First-principles data

gaseous Ni(C12H28NP2Se2)2 (C12H28NP2Se2 has SMILES CC(C)P(=[Se])(N=P([Se-])(C(C)C)C(C)C)C(C)C) (from the crystal with space group P-1, 2 formula units per primitive cell) was studied in rev-vdW-DF2, where its dipole moment equals 0.21 D and its mean Ni-Se bond length equals 2.371 Å.

gaseous SiI4 was studied in PBE0-D3(BJ), where its dipole moment equals 0.00 D, its HOMO energy equals -7.71 eV, its calculated HOMO-LUMO gap equals 5.07 eV, its zero-point energy equals 10.8 kJ/mol, its standard entropy at 298 K equals 401 J/(mol K) and its harmonic wavenumber of the strongest infrared band equals 412 cm-1.

Within rev-vdW-DF2, gaseous Mo(iPr-guan)(C3H7N)Cl3 (C3H7N has SMILES CC(C)[N-2]) (from the crystal with space group P-1, 2 formula units per primitive cell, hypothetical packing copied from the W analogue, an ordered model of a disordered crystal) is found to have a dipole moment of 6.93 D, a mean Mo-Cl bond length of 2.370 Å and a mean Mo-N bond length of 2.013 Å.

Within PBE0-D3(BJ), gaseous Al(N(CH3)2)2(dmap) (dmap: 1-dimethylamino-2-propoxide) is found to have a dipole moment of 4.56 D, a HOMO energy of -5.35 eV, a calculated HOMO-LUMO gap of 4.96 eV, a zero-point energy of 888.4 kJ/mol and a standard entropy at 298 K of 570 J/(mol K).

Within PBE0-D3(BJ), gaseous SiEt is found to have a dipole moment of 1.31 D, a HOMO energy of -4.90 eV, a calculated HOMO-LUMO gap of 2.29 eV, a zero-point energy of 165.8 kJ/mol, a standard entropy at 298 K of 289 J/(mol K) and a harmonic wavenumber of the strongest infrared band of 3039 cm-1.

Within scalar-relativistic r2SCAN, a pair of neutral P and Ru atoms in vacuum (lowest electronic state found, positive if the Ru end is positive) is found to have a dipole moment (1.8 Å apart) of 0.79 D and a dipole moment (2 Å apart) of 2.26 D.

Within PBE0-D3(BJ), gaseous Mo((CH3)3CN)2(N(CH3)2)2 is found to have a dipole moment of 0.22 D, a HOMO energy of -5.50 eV, a calculated HOMO-LUMO gap of 5.09 eV, a zero-point energy of 1093.5 kJ/mol and a standard entropy at 298 K of 686 J/(mol K).

Within scalar-relativistic r2SCAN, a pair of neutral Mn and Re atoms in vacuum (lowest electronic state found, positive if the Re end is positive) is found to have a dipole moment (2.2 Å apart) of -0.97 D.

an isolated pair of neutral Ge and Xe atoms (lowest electronic state found, positive if the Xe end is positive) was studied in scalar-relativistic r2SCAN, where its dipole moment (0.3 Å apart) equals -0.06 D, its dipole moment (0.35 Å apart) equals 0.11 D, its dipole moment (0.4 Å apart) equals 0.27 D, its dipole moment (0.45 Å apart) equals -0.52 D, its dipole moment (0.5 Å apart) equals -2.61 D and its dipole moment (0.6 Å apart) equals 0.91 D.

gaseous GeMe3(vinyl) (name: trimethyl(vinyl)germane) was studied in ωB97M-V without VV10//ωB97X-D3(BJ), where its dipole moment equals 0.19 D.

Within ωB97M-V without VV10//ωB97X-D3(BJ), gaseous Sn(allyl)Cl3 (name: (allyl)trichlorotin) is found to have a dipole moment of 3.26 D.

gaseous Mg(iPr)2 was studied in PBE0-D3(BJ), where its dipole moment equals 0.43 D, its HOMO energy equals -5.58 eV, its calculated HOMO-LUMO gap equals 4.88 eV, its zero-point energy equals 481.4 kJ/mol, its standard entropy at 298 K equals 435 J/(mol K) and its harmonic wavenumber of the strongest infrared band equals 2976 cm-1.